Calculated properties

| compound | space group | system | functional | result |
|---|---|---|---|---|
| HgK2GeTe4 | I-42m, No. 121 | - | r²SCAN+rVV10 | atomic volume 32.7 Å3/atom |
| ordered Cd0.75Zn0.25Te (103) surface | I-42m, No. 121 | - | r²SCAN+rVV10 | specific surface energy 0.52 J m⁻² |
| TaHf2N4 (100) surface | Fd-3m, No. 227 | - | r²SCAN | vacuum work function 3.17 eV |
| Cs3LaV2O8 | P-3m1 | (01-12) surface | r²SCAN | specific surface energy 0.39 J m⁻² |
| MoLuO4 | P-1, No. 2 | - | r²SCAN | formation energy -2.83 eV/atom |
| Al4Sc2Ba6O15 | P2/c, No. 13 | - | r²SCAN | static dielectric constant 17.6 |
| TaBi3O7 | C222_1, No. 20 | neutral O-site vacancy (V(O)), at the O-rich extreme | r²SCAN | defect formation energy 3.49 eV |
| Ga3PdSr (111) surface | Cmcm, No. 63 | - | GGA-PBEsol | vacuum work function 2.80 eV |